| formula | space group | case | functional | remark | result |
|---|---|---|---|---|---|
| orthorhombic Mo2C | Pbcn, No. 60 | cleavage along the (001) plane, isotypic with ζ-Fe2N, a < c < b, cut through a layer rather than between layers, C topmost on both sides | DFT-r2SCAN | this cut was chosen for its relaxed work, and a flat one may break fewer bonds | tensile stress across the cleavage plane when rigidly opened by 1.4 Å 29.0 GPa; tensile stress across the cleavage plane when rigidly opened by 1.9 Å 14.2 GPa; tensile stress across the cleavage plane when rigidly opened by 2.6 Å 4.58 GPa; tensile stress across the cleavage plane when rigidly opened by 3.6 Å 1.00 GPa |
| cubic BeTe | F-43m, No. 216 | cleavage along the (111) plane, complementary Be- and Te-terminated surfaces, initial interplanar distance 2.45 Å at the cleavage plane | DFT-r2SCAN | - | tensile stress across the cleavage plane when rigidly opened by 0.15 Å 6.97 GPa; tensile stress across the cleavage plane when rigidly opened by 0.3 Å 10.7 GPa; tensile stress across the cleavage plane when rigidly opened by 0.45 Å 12.5 GPa; tensile stress across the cleavage plane when rigidly opened by 0.6 Å 13.1 GPa; tensile stress across the cleavage plane when rigidly opened by 0.66 Å 13.2 GPa; tensile stress across the cleavage plane when rigidly opened by 0.8 Å 13.0 GPa |
| GeTe | R3m | cleavage on the (0001) plane, polar rhombohedral structure, cut between atomic planes 2.24 Å apart, with Ge outermost on one side and Te on the other | DFT-r2SCAN | - | tensile stress across the cleavage plane when rigidly opened by 1.05 Å 2.48 GPa; tensile stress across the cleavage plane when rigidly opened by 1.4 Å 2.09 GPa; tensile stress across the cleavage plane when rigidly opened by 1.9 Å 1.46 GPa; tensile stress across the cleavage plane when rigidly opened by 2.6 Å 0.66 GPa; tensile stress across the cleavage plane when rigidly opened by 3.6 Å 0.19 GPa |
| Ru | P63/mmc | cleavage through a sheet of Ta on Ru sites in the (0001) plane, 7.9 Ta per nm² or 1 per 2 primitive cells of the plane, neutral cell, cut between atomic planes 2.13 Å apart | DFT-r2SCAN | - | tensile stress across the cleavage plane when rigidly opened by 0.25 Å 29.1 GPa; tensile stress across the cleavage plane when rigidly opened by 0.45 Å 37.0 GPa; tensile stress across the cleavage plane when rigidly opened by 0.59 Å 38.1 GPa; tensile stress across the cleavage plane when rigidly opened by 0.65 Å 37.9 GPa; tensile stress across the cleavage plane when rigidly opened by 0.9 Å 34.1 GPa; tensile stress across the cleavage plane when rigidly opened by 1.4 Å 22.1 GPa |
| trigonal SiO2 | P3121, No. 152 | cleavage along the (01-12) plane, α-quartz-type, split at a 0.23 Å interlayer spacing, exposing O on one half and Si on the other | DFT-r2SCAN | the indices depend on the axes' setting, which may be turned 180° about c from the usual one | tensile stress across the cleavage plane when rigidly opened by 1.4 Å 25.4 GPa; tensile stress across the cleavage plane when rigidly opened by 1.9 Å 11.6 GPa; tensile stress across the cleavage plane when rigidly opened by 2.6 Å 1.72 GPa; tensile stress across the cleavage plane when rigidly opened by 3.6 Å 0.34 GPa |
| NiSi | Pnma | cleavage on the (110) plane, MnP-type structure, axes b < a < c, a corrugated cut whose sides interlock by 0.40 Å, with Si outermost on both sides | DFT-r2SCAN | this cut was chosen for its relaxed work, and a flat one may break fewer bonds | tensile stress across the cleavage plane when rigidly opened by 1.4 Å 17.8 GPa; tensile stress across the cleavage plane when rigidly opened by 1.9 Å 9.88 GPa; tensile stress across the cleavage plane when rigidly opened by 2.6 Å 4.21 GPa; tensile stress across the cleavage plane when rigidly opened by 3.6 Å 1.32 GPa |
| rhombohedral Bi | R-3m, No. 166 | cleavage along the (11-20) plane, A7 crystal structure, cut where the interlayer distance is 2.27 Å | DFT-r2SCAN | - | tensile stress across the cleavage plane when rigidly opened by 1.05 Å 7.18 GPa; tensile stress across the cleavage plane when rigidly opened by 1.4 Å 5.55 GPa; tensile stress across the cleavage plane when rigidly opened by 1.9 Å 3.15 GPa; tensile stress across the cleavage plane when rigidly opened by 2.6 Å 1.17 GPa; tensile stress across the cleavage plane when rigidly opened by 3.6 Å 0.29 GPa |
| Cu | Fm-3m | cleavage through a sheet of Ag on Cu sites in the (100) plane, 3.92 Ag per nm² or 1 per 4 primitive cells of the plane, neutral cell, cut between atomic planes 1.79 Å apart | DFT-r2SCAN | - | tensile stress across the cleavage plane when rigidly opened by 2.2 Å 4.30 GPa |
| hexagonal Al3Ir | P63/mmc, No. 194 | cleavage along the (0001) plane, Na3As prototype, cleavage between planes spaced 1.24 Å, both surfaces ending in Al | DFT-r2SCAN | r2SCAN probably overstates the clean faces' magnetism | tensile stress across the cleavage plane when rigidly opened by 1.05 Å 16.9 GPa; tensile stress across the cleavage plane when rigidly opened by 1.4 Å 10.2 GPa; tensile stress across the cleavage plane when rigidly opened by 1.9 Å 4.67 GPa; tensile stress across the cleavage plane when rigidly opened by 2.6 Å 1.87 GPa; tensile stress across the cleavage plane when rigidly opened by 3.6 Å 0.52 GPa |
| cubic Si | Fd-3m, No. 227 | brittle cleavage along a (111) sheet of P solutes occupying Si lattice sites, Γ_P = 3.9 nm⁻² (1 per 2 primitive 2D cells), cell charge q = 0, cleaved between atomic planes spaced by 2.36 Å | DFT-r2SCAN | - | tensile stress across the cleavage plane when rigidly opened by 2.2 Å 1.86 GPa |